Computed values

formula; space group; case; method; remark; unit cell dimension a [angstrom]; unit cell dimension c [angstrom]; theoretical density [g cm⁻³]; mean distance to the closest neighbouring atom [angstrom]; minimum distance from Ti to its nearest neighbors [angstrom]; longest Ti–neighbour distance in the first coordination sphere [angstrom]
TiVO3; R-3, No. 148; +2% biaxial strain in the (0001) plane; DFT (PBE); not the ground state; 5.139; 13.77; 4.646; 1.997; 1.984; 2.107